Calculations on a neutral fluorine-site vacancy in tetragonal YSeF (P4/nmm) (24-atom supercell, referenced to the pure elements) with SevenNet-l3i5 (machine-learned potential) yield a formation enthalpy of 5.6 eV.
With OFR2, we obtain for a neutral boron interstitial in tetragonal ZrCrB (P4/nmm) (24-atom supercell, referenced to the pure elements) a formation enthalpy of 1.1 eV.
With TM, we obtain for neutral ruthenium on the magnesium site in orthorhombic MgRuO4 (Pnc2) (24-atom supercell, referenced to the pure elements) (remark: doubtful: it includes the strain energy of another functional's geometry) a formation enthalpy of 2.2 eV.
Calculations on neutral palladium on the nickel site (site 2 of 7) in orthorhombic CoPdNi10 (Imm2) (36-atom supercell, referenced to the pure elements) with r2SCAN+rVV10 (remark: doubtful: it includes the strain energy of another functional's geometry) yield a formation enthalpy of 0.1 eV.
Calculations on neutral zinc on the aluminum site in rhombohedral LaPd4ZnAl2 (R-3m) (32-atom supercell, referenced to the pure elements) with r2SCAN yield a formation enthalpy of 0.7 eV.
With r2SCAN, we obtain for neutral oxygen at an interstitial site in monoclinic ordered YIn0.5Al0.5N2 (Pm) (32-atom supercell, referenced to the pure elements) a formation enthalpy of -2.0 eV.
With AM05, we obtain for a neutral magnesium-site vacancy in tetragonal MgTiPd (P4/nmm) (54-atom supercell, referenced to the pure elements) (remark: doubtful: it includes the strain energy of another functional's geometry) a formation enthalpy of 1.7 eV.
Calculations on a neutral hydrogen-site vacancy (site 1 of 2) in monoclinic BaH4O2Br2 (C2/c) (36-atom supercell, referenced to the pure elements) with r2SCAN+D3(BJ) yield a formation enthalpy of 2.8 eV.